Calculated properties

r²SCAN run on Ag3BS4 (space group Pmn21) finished: width of hyperbolic range = 0.00 eV, mean interband ε2 from 800 to 2500 nm = 12
r²SCAN run on tetragonal Ti6ZnIn (space group P4/mmm) finished: width of hyperbolic range = 0.00 eV, mean interband ε2 from 800 to 2500 nm = 45
r²SCAN run on Cu4AlSi (space group Cmcm) finished: width of hyperbolic range = 0.00 eV, mean interband ε2 from 800 to 2500 nm = 33
r²SCAN run on orthorhombic Y4Ru3Rh (space group Pmmm) finished: width of hyperbolic range = 0.00 eV, mean interband ε2 from 800 to 2500 nm = 16
r²SCAN run on hexagonal Sc3Zr3IrTe2 (space group P-62m) finished: width of hyperbolic range = 0.00 eV, mean interband ε2 from 800 to 2500 nm = 37
r2SCAN+rVV10 run on tetragonal SnBi2Te (space group P4/nmm) finished: width of hyperbolic range = 0.44 eV, mean interband ε2 from 800 to 2500 nm = 62
r2SCAN+rVV10 run on rhombohedral Bi2SbTe (space group R-3m) finished: width of hyperbolic range = 0.00 eV, mean interband ε2 from 800 to 2500 nm = 41
r²SCAN run on tetragonal NbAgZn2 (space group P4/mmm) finished: width of hyperbolic range = 0.00 eV, mean interband ε2 from 800 to 2500 nm = 28
r²SCAN run on monoclinic Nb3WMo (space group C2/m) finished: width of hyperbolic range = 0.00 eV, mean interband ε2 from 800 to 2500 nm = 37
r²SCAN run on orthorhombic BaAuZn2Ga (space group Imm2) finished: width of hyperbolic range = 0.00 eV, mean interband ε2 from 800 to 2500 nm = 41
r²SCAN run on orthorhombic LaPd6Cu6 (space group Immm) finished: width of hyperbolic range = 0.00 eV, mean interband ε2 from 800 to 2500 nm = 36
r²SCAN run on rhombohedral AgAu2Cd4 (space group R-3m) finished: width of hyperbolic range = 0.00 eV, mean interband ε2 from 800 to 2500 nm = 44
r²SCAN run on tetragonal Sc4Pd5Cu (space group P4/mmm) finished: width of hyperbolic range = 0.00 eV, mean interband ε2 from 800 to 2500 nm = 20
r2SCAN+rVV10 run on rhombohedral Pt2Bi3 (space group R-3c) finished: width of hyperbolic range = 0.00 eV, mean interband ε2 from 800 to 2500 nm = 59
r²SCAN run on orthorhombic MgRhZn4 (space group Pmma) finished: width of hyperbolic range = 0.00 eV, mean interband ε2 from 800 to 2500 nm = 47
r²SCAN run on Ca2Rh2In (space group Immm) finished: width of hyperbolic range = 0.00 eV, mean interband ε2 from 800 to 2500 nm = 26